Ta3CoAl2C (Fd-3m): calculated and measured properties

Lattice constant a
- calculated, DFT-PBE: 11.61 Å
- measured: 11.56 Å (eta (filled Ti2Ni type))